Simulation summary

| Formula | Space group | System | Functional | Remark | Result |
|---|---|---|---|---|---|
| cubic Ca<sub>3</sub>GaO(100) slab | Pm-3m | - | RPBE | - | adsorption energy of N by RPBE -1.12 eV |
| orthorhombic Ge<sub>2</sub>La<sub>2</sub>ScTi(001) slab | Immm | - | RPBE | - | adsorption energy of N by RPBE -0.51 eV |
| orthorhombic Ni<sub>4</sub>SiY(110) slab | Cmmm | - | RPBE | - | adsorption energy of N by RPBE -0.95 eV |
| hexagonal CoCrP(11-21) slab | P-62m | - | RPBE | - | adsorption energy of N by RPBE -0.15 eV |
| orthorhombic CaCoCuGe<sub>2</sub>LaN<sub>2</sub>(111) slab | Pmm2 | - | RPBE | - | adsorption energy of N by RPBE 0.42 eV |
| monoclinic Bi<sub>6</sub>PdSe<sub>5</sub>Y<sub>12</sub> | C2/m | - | RPBE | - | adsorption energy of N by RPBE -0.78 eV |
| Pa2ZrN3 | P63/mmc | (10-10) surface | RPBE | - | adsorption energy of N by RPBE -3.13 eV |
| monoclinic Cu<sub>2</sub>Ge<sub>3</sub>La<sub>6</sub>Ni(001) slab | P2<sub>1</sub>/m | - | RPBE | - | adsorption energy of N by RPBE -1.39 eV |
| rhombohedral CoRe<sub>3</sub>(0001) slab | R-3m | - | RPBE | - | adsorption energy of N by RPBE -1.13 eV |
| tetragonal CaGdTl<sub>2</sub>(110) slab | P4/mmm | - | RPBE | relaxed again to a volume 8% larger than its try's | adsorption energy of N by RPBE -0.53 eV |
| Sr5NiBi2 | Pbam | (100) surface | RPBE | relaxed again to a volume 9% larger than its try's | adsorption energy of N by RPBE -1.13 eV |
| Sr3Cu2In3 | C2/m | (100) surface | RPBE | - | adsorption energy of N by RPBE -0.01 eV |
| La2GaAl3 | P-6m2 | (10-12) surface | RPBE | - | adsorption energy of N by RPBE -1.43 eV |
| monoclinic B<sub>2</sub>MoTa | C2/m | - | RPBE | - | adsorption energy of N by RPBE -1.31 eV |
| orthorhombic Ni<sub>14</sub>SiV(011) slab | Pmmm | - | RPBE | - | adsorption energy of N by RPBE -0.57 eV |
| cubic InSi<sub>23</sub>(111) slab | Pm-3n | - | RPBE | - | adsorption energy of N by RPBE -0.21 eV |
| orthorhombic Co<sub>2</sub>GaLu<sub>2</sub>(001) slab | Immm | - | RPBE | relaxed again to a volume 8% larger than its try's | adsorption energy of N by RPBE -1.39 eV |
| orthorhombic CaO<sub>6</sub>Sc<sub>4</sub>(025) slab | Cmcm | - | RPBE | - | adsorption energy of N by RPBE -2.56 eV |
| Ca5Ag2N4 | P4/ncc | (100) surface | RPBE | - | adsorption energy of N by RPBE 0.77 eV |
| orthorhombic Ca<sub>3</sub>CrN<sub>3</sub>(010) slab | Cmcm | - | RPBE | - | adsorption energy of N by RPBE -0.95 eV |
| monoclinic Ir<sub>3</sub>Os<sub>3</sub>W<sub>2</sub>(001) slab | P2<sub>1</sub>/m | slab: large | RPBE | - | adsorption energy of N by RPBE -1.01 eV; adsorption energy of O by RPBE -0.13 eV; adsorption energy of N less that of O by RPBE -0.88 eV |
| monoclinic As<sub>7</sub>Mo<sub>10</sub>(10-1) slab | Pm | slab: large | RPBE | - | adsorption energy of N by RPBE -1.32 eV; adsorption energy of O by RPBE -1.15 eV; adsorption energy of N less that of O by RPBE -0.17 eV |
| trigonal As<sub>3</sub>In<sub>2</sub>LaSr(11-20) slab | P3m1 | - | RPBE | - | adsorption energy of N by RPBE 0.28 eV |
| orthorhombic Er<sub>3</sub>GaGe<sub>2</sub>Ru<sub>2</sub>(010) slab | Cmc2<sub>1</sub> | - | RPBE | - | adsorption energy of N by RPBE -0.52 eV |